Calculated properties

one adsorbed Ni atom on an Nb(110) substrate; r2SCAN+rVV10; nearest Nb neighbor distance in the transition-state geometry of the most favorable hop: 2.37 Å; vertical distance above the clean surface's outermost atom at the saddle of the minimum-barrier hop: 1.78 Å; Bader charge at the saddle point of the lowest-barrier hop: -0.63 e; adatom local spin magnetic moment, magnitude, by Hirshfeld analysis at the saddle of the minimum-barrier hop: 0.00 Bohr magnetons